DFT results

With HSE06 on r²SCAN geometries, we obtain for a Zn atom (bonded to 4 O; 2.74 Å from the defect) at an O vacancy (charge +2; the missing O was bonded to 1 In, 1 Ga and 2 Zn; nearest metals Ga at 2.2 Å, In at 2.4 Å, Zn at 2.7 Å, Zn at 2.9 Å and Ga at 3.3 Å) in a-InGaZnO4 (cooling rate 270 K/ps) (remark: such values missed their lab check; a learned potential made the glass) a quadrupole coupling C_Q of ⁶⁷Zn of -31.6 MHz.

Calculations on a Zn atom (bonded to 4 O; 3.60 Å from the defect) at interstitial H (charge +1; as a hydroxyl; nearest metals Zn at 2.5 Å, Zn at 2.5 Å, Zn at 2.5 Å, Zn at 2.9 Å and Ga at 2.9 Å) in a-Ga-Zn-O (cation ratio Ga:Zn = 1:2) with DFT-r2SCAN (remark: such values missed their lab check; a learned potential made the glass) yield a quadrupole coupling C_Q of ⁶⁷Zn of -20.8 MHz and a field-gradient asymmetry η of 0.69.

Calculations on a Zn atom (bonded to 4 O at 1.94 to 2.01 Å) in a-In-Zn-O (cation ratio In:Zn = 1:5) (non-defective cell, melt-quench realization 1) with DFT-r2SCAN (remark: such values missed their lab check; a learned potential made the glass; the sign means little, as η is near 1) yield a quadrupole coupling C_Q of ⁶⁷Zn of 15.7 MHz and a field-gradient asymmetry η of 0.94.

Calculations on a Zn atom (bonded to 4 O; 3.59 Å from the defect) at interstitial H (charge +1; as a hydroxyl; nearest metals Zn at 2.5 Å, Zn at 2.5 Å, Zn at 2.6 Å, Zn at 2.6 Å and Zn at 2.6 Å) in a-In-Zn-O (cation ratio In:Zn = 1:3) with LAK on r²SCAN geometries (remark: such values missed their lab check; a learned potential made the glass; includes a lasting rearrangement of the glass) yield a quadrupole coupling C_Q of ⁶⁷Zn of 24.1 MHz.